Simulation summary

tetragonal lanthanum oxyfluoride (001) on face-centered cubic aluminum (100) | r²SCAN+rVV10 (remark: this method missed its lab check) | bulk static εzz of the film material (z along the film normal) 10.7 | bulk electronic dielectric constant of the film material normal to the interface 3.15
trigonal lanthanum oxide (0001) on 1L-WSe2 | r²SCAN+rVV10 (remark: this method missed its lab check) | bulk static εzz of the film material (z along the film normal) 24.9 | bulk electronic dielectric constant of the film material normal to the interface 4.42
P41212 SiO2(100) on Pm-3m NiAl(110) | r²SCAN+rVV10 (remark: this method missed its lab check) | bulk static εzz of the film material (z along the film normal) 4.10 | bulk electronic dielectric constant of the film material normal to the interface 2.25
monoclinic ScAl3N4 (010) on 1L-MoS2 | r²SCAN+rVV10 (remark: this method missed its lab check) | bulk static εzz of the film material (z along the film normal) 9.08 | bulk electronic dielectric constant of the film material normal to the interface 4.82